CuAuO [No. 67] was studied in PBEsol (remark: doubtful), where its lattice constant a equals 6.129 angstrom, its unit-cell parameter b equals 6.805 angstrom and its avg. NN distance at the Au site (2 neighbors) equals 2.038 angstrom.